wurtzite gallium nitride, $\mathrm{F_{i}}$-$\mathrm{Ca_{Ga}}$, charge -2, atom: F with 5 Ga at 1.99 to 2.59 Å, 1 Ca at 2.08 Å and 6 N at 2.33 to 2.56 Å, part of the defect by PBEsol ΔSCF on r2SCAN geometries (remark: such values missed their lab check, which had only other elements) -> core-level F 1s binding-energy shift (relative to F on N's site at charge +2) -3.92 eV
clean In$_{0.5}$Ga$_{0.5}$As(110) surface, F atom (in F3S, which has no bond to the surface; bonded to S; F-S 1.58 Å) of reacted SF6 (split into F3S (with no bond to the surface), F (on In), F (on As) and F (on Ga)), coverage 0.69 per nm² by HSE06 ΔSCF on r2SCAN+rVV10 geometries (remark: not checked against measurements; the alloy is an ordered stand-in; other products may be lower; less sure, as electrons probably drifted into a level that the hole pulls down) -> core-level F 1s binding-energy shift (relative to F bonded to S in gaseous SF6) -2.08 eV
hydroxylated hexagonal La$_{2}$O$_{3}$(0001) surface at a coverage of 10.0 OH nm⁻², F atom (bonded to La of the surface; accepting 3 H bonds from O) of reacted HF (split into F (on La) and H (on O)), coverage 0.83 per nm² by r2SCAN ΔSCF on r2SCAN+rVV10 geometries (remark: not checked against measurements; one of several forms of this termination; the surface is metastable, as it has a lower form; other products may be lower; a little less sure, as it converged slowly) -> core-level F 1s binding-energy shift (relative to F bonded to H in gaseous HF) -7.10 eV, final-state (screening) part of the F 1s shift (relative to F bonded to H in gaseous HF) -3.60 eV
(001)-oriented anatase TiO$_{2}$ after surface hydroxylation (4.7 × 10¹⁴ terminal OH groups/cm²), F atom (bonded to Ti of the surface; one of 2 alike) of reacted F2 (split into 2 × F (on Ti)), coverage 0.78 per nm² by HSE06 ΔSCF on r2SCAN+rVV10 geometries (remark: not checked against measurements; the real surface's full reconstruction is left out; other products may be lower) -> core-level F 1s binding-energy shift (relative to F bonded to F in gaseous F2) -7.07 eV
CaF2 (space group Fm-3m), La on Ca's site next to O on F's site, charge 0, atom: F with 3 Ca at 2.38 to 2.39 Å and 1 La at 2.45 Å, 2.5 Å from the defect by r2SCAN ΔSCF (remark: such values missed their lab check, which had only other elements) -> core-level F 1s binding-energy shift (relative to the perfect crystal) 0.27 eV, initial-state part of the F 1s shift (relative to the perfect crystal) 0.42 eV, final-state (screening) part of the F 1s shift (relative to the perfect crystal) -0.15 eV
bare Ir(111) surface, F atom (in F3S; bonded to S; one of 3 alike) of reacted SF4 (split into F3S (on Ir) and F (on Ir)), coverage 0.98 per nm² by PBEsol ΔSCF on r2SCAN+rVV10 geometries (remark: not checked against measurements; other products may be lower) -> core-level F 1s binding-energy shift (relative to F bonded to S in gaseous SF4, a mean over 4 such atoms, after adding the adsorbate-free surface's work function) -4.06 eV
clean GaAs(110) surface, F atom (bonded to C; 3.6 Å above the adsorbate-free surface's top heavy atom; one of 3 alike) of intact adsorbed hexafluoroacetylacetone (enol), coverage 0.74 per nm² by PBEsol ΔSCF on r2SCAN+rVV10 geometries (remark: not checked against measurements) -> core-level F 1s binding-energy shift (relative to F bonded to C in gaseous Hhfac, F-C 1.35 Å) -2.13 eV
bare Cu(111) surface, F atom (bonded to 2 Cu of the surface) of intact adsorbed IF5, coverage 1.14 per nm² by RPBE ΔSCF on r2SCAN+rVV10 geometries (remark: not checked against measurements; partly dissociated, with a bond stretched by over 18%) -> core-level F 1s binding-energy shift (relative to F bonded to I in gaseous IF5, a mean over 5 such atoms, after adding the adsorbate-free surface's work function) -5.22 eV